DFT results

Crystal; Space group; Theory; Calculated band-gap energy [eV]
MgLaCu; P-62m; LDA; 0.00
LaYBiSc3O9; Cm, monoclinic; HSE06; 4.37